Crystal & Case & Theory & Remark & Result \\
\hline
Hf$_{0.5}$Zr$_{0.5}$O$_{2}$:Si (Pca2₁, Si on 3.12% of cation sites) & stress-free, one Zr$_{16}$Hf$_{15}$SiO$_{64}$ SQS, homogeneous ferroelectric reversal, oxygen shifting across the cation planes via the Pbcm phase & PBEsol & the same calculation in r2SCAN+rVV10 missed its lab check; real films switch at far lower fields & intrinsic coercive field from the maximum slope of the switching path, forward 22.9 MV/cm; backward-switching intrinsic E$_{c}$, from the steepest gradient of the energy–polarization path 18.8 MV/cm \\
amorphous 1:3:2 indium-gallium-zinc oxide & O atom (bonded to 2 In and 1 Ga; 2.20 Å from the defect) at interstitial H (charge -1; as a hydroxyl; nearest metals Ga at 2.4 Å, Zn at 2.7 Å, Ga at 2.9 Å, In at 3.1 Å and In at 3.2 Å) & r2SCAN & not checked against measurements; a learned potential made the glass; metals trap two of the electrons, and in HSE06 such forms are almost never as stable as charge +1; includes a lasting rearrangement of the glass; without the cell's charged background, about 0.2 eV higher per unit of positive charge; with the core hole its sign may differ & initial-state chemical shift of the O 1s binding energy from its mean in the defect-free film 0.23 eV; initial-state oxygen 1s core-electron binding energy minus that of the same atom without the defect 0.17 eV \\
a-GaZnO (Ga:Zn = 1:5) & Ga atom (neighbours O at 1.81, 1.83 and 1.91 Å; H at 1.59 Å; nearest metal Zn at 2.87 Å; 1.59 Å from the defect) at an O vacancy holding one H (charge +1; as H on metal; the missing O was bonded to 2 Ga and 1 Zn; nearest metals Ga at 1.7 Å, Zn at 1.8 Å, Ga at 3.0 Å, Zn at 3.5 Å and Zn at 3.5 Å) & LAK ΔSCF on r2SCAN geometries & not checked against measurements; a learned potential made the glass; includes a lasting rearrangement of the glass; without the cell's charged background, about 0.2 eV higher per unit of positive charge & Ga 2p binding energy relative to the average for gallium in the defect-free film 0.15 eV \\
amorphous 3:1:2 indium-gallium-zinc oxide & Ga atom (bonded to 5 O; 3.80 Å from the defect) at an O vacancy (charge +2; the missing O was bonded to 1 In, 1 Ga and 2 Zn; nearest metals Zn at 2.6 Å, Zn at 2.9 Å, Ga at 3.1 Å, In at 3.1 Å and In at 3.4 Å) & LAK on r2SCAN geometries & such values missed their lab check; a learned potential made the glass; includes a lasting rearrangement of the glass; the sign means little, as η is near 1 & NQCC C_Q for Ga-71 -9.6 MHz \\